## ordered Cs$_{2}$HgTe$_{0.5}$S$_{1.5}$ [#6]
PET-MAD-S 1.6 (machine-learned potential) results
remark: doubtful: the cell and its end members may not have kept one structure
excess enthalpy over a mechanical mixture of Pbam Cs$_{2}$HgS$_{2}$ and Pbam Cs$_{2}$HgTe$_{2}$: 9.965 meV/atom